Computed values

A C atom (in C2H5Ga; bonded to 2 H, C and Ga) of reacted GaEt3 (split into C2H5Ga (on Ta), C2H5 (on Ta), C2H4 (on Ta) and H (on Ta)) on Ta(110) (clean surface) (coverage = 0.81/nm2) was studied in PBEsol ΔSCF on r2SCAN+rVV10 geometries (remark: not checked against measurements; other products may be lower; a charge-transfer final state, so the main line may lie higher), where its core-level C 1s binding-energy shift (relative to C bonded to 2 H, C and Ga in gaseous GaEt3, after adding the adsorbate-free surface's work function) equals -0.75 eV. the product complex of the gas-phase protolysis Pt(MeCp)(CH3)3 + CH3C(O)OH → Pt(CH3C(O)O)(CH3)3 + MeCpH (singlet; MeCpH: 1-methylcyclopentadiene) was studied in r2SCAN-D4//ωB97X-D3(BJ) (remark: not checked against measurements), where its enthalpy relative to the separated reactants at 298 K equals -46.5 kJ mol⁻¹. Within r2SCAN, interstitial titanium in rutile GeO$_2$ (in the lowest-energy configuration along its migration path) (remark: not checked against measurements) is found to have a relaxation volume for q = +2, E$_F$ at the VBM of 27.1 Å³ and an Ω$_{rel}$ for q = +2 with E$_F$ at the conduction-band minimum of 43.6 Å³. Mo-site-doped 2H-MoTe$_2$ (P63/mmc) with an atomic ratio V/(Mo + V) of 2% (2.6×10²⁰ cm⁻³) (layered bulk crystal, periodic neutral dopants, pristine r2SCAN+rVV10 cell, no SOC) was studied in r2SCAN on r2SCAN+rVV10 geometries (remark: not checked against measurements), where its hole–dopant scattering potential (rms matrix element × cell volume) for states 1.08 Å⁻¹ apart and 0.10 eV from the band edge equals 37 eV Å³. Within r2SCAN on HSE06 geometries, Mg on C's site next to interstitial H in C in Fd-3m (charge +1, spin 1, about C3v symmetry, nucleus: C with 1 H at 1.01 Å and 3 C at 1.51 Å, 2.94 Å from the atom with the most spin) (remark: in a test radical the isotropic part was over 25% off the all-electron value) is found to have an isotropic HFCC for ¹³C of -6.89 MHz and a dipolar part of the ¹³C hyperfine interaction, (A∥ − A$_{iso}$)/2 of -0.36 MHz. An indium-for-aluminum substitution in cubic ScAl in Pm-3m (chemical potentials bounded by the elemental phases or spontaneous vacancy formation, competing compounds not considered) was studied in PBEsol on r2SCAN geometries (remark: not checked against measurements), where its dissolution energy of In from bulk In (Sc-rich) equals -0.81 eV and its dissolution energy of In from bulk In (Al-rich) equals 0.12 eV. Within HSE06 + one-dimensional multiphonon theory, a complex of a calcium-for-gallium substitution and an oxygen vacancy defect in β-Ga$_2$O$_3$ in C2/m (CN(O site) = 3 Ga at 1.91 Å on average, CN(Ga site) = 6 O at 2.00 Å on average, total moment 1 μ_B in the 0 charge state and 0 μ_B in the -1 charge state, using the metastable structure of the -1 charge state) (remark: one charge is never the lowest (negative U); near or past the s-wave limit, so it only shows fast capture; such values missed their lab check badly, and real capture can be far faster) is found to have a σ$_n$ (direct multiphonon, 300 K, q = 0) of 2.4e-13 cm², a σ$_n$ (direct multiphonon, 150 K, q = 0) of 3.8e-13 cm², a σ$_n$ (direct multiphonon, 450 K, q = 0) of 1.8e-13 cm², a C$_n$ (300 K, direct multiphonon capture, defect charge q = 0 before capture) of 5.4e-06 cm³/s and an activation energy of the electron capture cross-section near 300 K, charge state 0 of -0.02 eV. gaseous MoO2Cl (name: chlorodioxomolybdenum) was studied in G0W0@ωB97X-D3(BJ)//ωB97X-D3(BJ) (remark: not checked against measurements), where its ionisation energy of occupied level 1, counted from the highest, degenerate levels grouped equals 9.7 eV, its ionisation energy of occupied level 2, counted from the highest, degenerate levels grouped equals 12.0 eV, its ionisation energy of occupied level 3, counted from the highest, degenerate levels grouped equals 12.4 eV, its ionisation energy of occupied level 4, counted from the highest, degenerate levels grouped equals 12.5 eV, its ionisation energy of occupied level 5, counted from the highest, degenerate levels grouped equals 12.9 eV and its ionisation energy of occupied level 6, counted from the highest, degenerate levels grouped equals 13.7 eV. Within r2SCAN on HSE06 geometries, a complex of a boron vacancy defect and interstitial hydrogen in c-BN (charge 0, spin 1, about C3v symmetry, nucleus: N with 4 B at 1.56 to 1.58 Å, 2.45 Å from the atom with the most spin, mean of 3 alike) is found to have a quadrupolar coupling constant C$_Q$ for nitrogen-14 of 0.16 MHz and a net unpaired spin inside the atomic Voronoi polyhedron of 0.036 electrons. The recoil ejection of S from the surface of pristine Cu(110) after an uptake of 1.4 S atoms nm⁻² (momentum imparted along the outward normal to the topmost atom, S, held to the surface by 5 S-Cu bonds, 0.72 nm² surface cell at 0 K) was studied in r2SCAN (remark: this method missed its lab check on differences between elements' cohesive energies), where its ΔE for removal of neutral S to infinity (all atoms frozen) equals 5.23 eV. A Zn atom (bonded to 4 O; to 5 O without the defect; 2.18 Å from the defect) at an O vacancy with one H 3.1 Å away (charge -1; as H on metal; the missing O was bonded to 1 In, 1 Ga and 2 Zn; the metals nearest to the vacant site are In at 1.7 Å, In at 2.1 Å, Zn at 2.2 Å, Ga at 2.7 Å and Zn at 3.2 Å) in amorphous 1:1:2 indium-gallium-zinc oxide was studied in r2SCAN (remark: not checked against measurements; a learned potential made the glass; metals trap two of the electrons, and in HSE06 such forms are almost never as stable as charge +1; includes a lasting rearrangement of the glass; without the cell's charged background, about 0.2 eV higher per unit of positive charge; with the core hole its sign may differ), where its ΔE$_B$(Zn 1s, initial state) with respect to the pristine-film Zn average equals 0.33 eV and its Zn 1s BE shift (initial state only, same atom, defective minus pristine) equals 0.57 eV. Within r2SCAN on r2SCAN+rVV10 geometries, hexagonal 2H-WSe$_2$ (P63/mmc) with Se sites 2.08% occupied by Cl (6.7×10²⁰ dopants/cm³) (layered bulk crystal, periodic neutral dopants, pristine r2SCAN+rVV10 cell, no SOC) (remark: not checked against measurements) is found to have a no. of mobile electrons per dopant atom of 1.